Calculations on Cs3NbO4 [No. 44] with PET-MAD-S 1.6+D3(BJ) (machine-learned potential) yield a minimum optical phonon frequency ω_min at the Γ point (imaginary modes negative) of -40.87 cm-1. With HISS, we obtain for Ca6SnSiNF [No. 216] a bulk elastic modulus of 52 GPa. With HSE06+D3(BJ), we obtain for C8H8Br4 [No. 14] (at 0.5 GPa) (remark: doubtful) a CBM effective mass of 2.02 mₑ. With DFT-PBEsol, we obtain for Zr3Ga [No. 221] a DOS within ~0.2 eV of E_F of 0.696 states/eV per atom, a Fermi velocity averaged over the Fermi surface of 3.726 10⁵ m/s, a G_Hill of 56.58 GPa, an E_Hill of 144.7 GPa, an elastic constant C11 of 157.1 GPa and an elastic constant C12 of 85.13 GPa. With DFT-HSE06, we obtain for CsHgAlF6 [P312] a calculated direct band gap of 5.269 eV. With DFT-PBEsol, we obtain for BaSrCo2Rh4In8 [No. 10] an elastic-constant Debye temperature T_D of 258.8 K. With PBEsol+DMFT, we obtain for CrMnSe4 [No. 12] a largest paramagnetic-state d-shell local moment at long times of 3.074 μB and a maximum instantaneous local moment of a d shell of 3.322 μB. With DFT-PBEsol, we obtain for TiSiO4 [No. 88] (+4.5% uniaxial strain along [110], other dimensions held) a strain energy per atom of 21.71 meV/atom and a σ_uniaxial (tensile > 0) of 17.53 GPa. With vdW-DF2, we obtain for RhTi7 [Fm-3m] (remark: doubtful: it includes the strain energy of another functional's geometry) a ΔH_f of -0.07 eV/atom. With DFT-PBEsol, we obtain for MgY2Ag [No. 99] a DOS within ~0.4 eV of E_F of 1.027 states/eV per atom. Calculations on PtNi3Ge2 [No. 156] with DFT (LDA) (remark: doubtful: it includes the strain energy of another functional's geometry) yield a ΔH_f of -0.33 eV/atom. With DFT-HSE06, we obtain for Nb2VCr [P4/mmm] an elastic constant C13 of 138.9 GPa, an elastic constant C33 of 281.9 GPa, an elastic constant C44 of 3.88 GPa, a polycrystalline Poisson's ratio ν (Hill average) of 0.450, a polycrystalline longitudinal sound velocity of 5.349 km/s and a polycrystalline shear wave velocity of 1.617 km/s. Calculations on SrAg6Sn2 [P4/mmm] with DFT-HSE06 yield a DOS within ~0.2 eV of E_F of 0.252 states/eV per atom. With DFT-PBEsol, we obtain for CoIrAl2 [I4/mmm] (on the lattice of CoNiAl2) a power reflection coefficient at 589 nm of 53.52 %, a refractive index at 589 nm of 2.542, an extinction coefficient at 589 nm of 3.054, a refractive index at 193 nm of 2.510 and an extinction coefficient at 193 nm of 1.457. With DFT (LDA), we obtain for Li2MgBr4 [No. 65] a m_h* (harmonic average over directions) of 0.765 mₑ. Calculations on Na2TlPTe4 [No. 121] with DFT-PBEsol (remark: doubtful: it relaxed to a cell whose proportions differ from the given one's by over 8%) yield a CBM effective mass of 0.38 mₑ. Calculations on Ag2HgSiSeTe3 [No. 1] with WC (remark: doubtful: it includes the strain energy of another functional's geometry) yield a ΔH_f of 0.03 eV/atom. With DFT-HSE06, we obtain for Cs2NaYbCl6 [No. 225] (+2.4% biaxial strain in the (001) plane, other dimensions held) (remark: doubtful) a m_h* (harmonic average over directions) of 2.034 mₑ. With DFT-HSE06, we obtain for ZnVO3 [No. 15] (spins alternating (001) planes) a net spin moment of 0.00 μB per atom. With HSE06+D3, we obtain for C2H6Zn [No. 14] (remark: doubtful: two programs disagree under rVV10) a mean atomic volume of 10.0 Å^3/atom. With DFT-r2SCAN, we obtain for FePt3Cd2 [No. 123] (on the lattice of FePt3Zn2) a calculated band gap E_g of 0.00 eV. Calculations on MgSiAsP [No. 5] (C2 order) with DFT-HSE06 yield a ΔH_f of -0.45 eV/atom. Calculations on β-AgGaO2 with TM yield a CBM effective mass of 0.22 mₑ. With Stillinger-Weber (force field), we obtain for Cd8S5Se2Te [No. 156] a G_Hill of 34.39 GPa, an E_Hill of 85.90 GPa, an elastic constant C11 of 104.6 GPa, an elastic constant C12 of 35.09 GPa, an elastic constant C13 of 31.02 GPa and an elastic constant C33 of 109.5 GPa. Calculations on ZnGaAlS4 [No. 82] (at 0.5 GPa) with DFT (LDA) yield a calculated direct band gap of 2.804 eV. With DFT-HSE06, we obtain for Cd2FeHgTe4 [No. 25] (+0.75% uniaxial strain along [010]) a net spin moment of 0.00 μB per atom. With DSH, we obtain for SiSe2 [No. 72] (at 4 GPa) a calculated direct band gap of 2.981 eV and a median optical transition energy of 7.299 eV. With HSE06+D3(BJ), we obtain for Mo2VReS8 [No. 44] a calculated direct band gap of 1.859 eV. Calculations on W2CrMn3 [R-3m] with DFT (LDA) yield a DOS within ~0.2 eV of E_F of 1.419 states/eV per atom and a largest local magnetic moment (spin contribution) of 0.000 μB. With PBEsol+DMFT, we obtain for MoGa [No. 141] (on the lattice of CrGa) a largest paramagnetic-state d-shell local moment at long times of 0.153 μB, a maximum instantaneous local moment of a d shell of 1.771 μB and an effective mass enhancement of 1.157. Calculations on Sr3Fe2O4Br2 [No. 139] with DFT-PBEsol yield an elastic constant C13 of 18.56 GPa, an elastic constant C33 of 20.73 GPa, an elastic constant C44 of 22.44 GPa, a largest local magnetic moment (spin contribution) of 2.813 μB, a polycrystalline Poisson's ratio ν (Hill average) of 0.179 and a polycrystalline longitudinal sound velocity of 3.834 km/s. Calculations on Zr2CoNiSi2 [No. 12] with DFT-r2SCAN yield an average nearest-neighbor distance at the 10-coordinate Ni site of 2.636 Å.